Computed values

According to HSE06, Li5AlH2F6 (space group P4332) has a computed band gap of 6.64 eV.
According to r2SCAN, Ba₃La₉O₁₅N (space group Pm) has a ρ_calc of 6.44 g/cm3, an energy above the convex hull of competing phases of 25 meV per atom and an E_coh per atom of 6.49 eV atom⁻¹.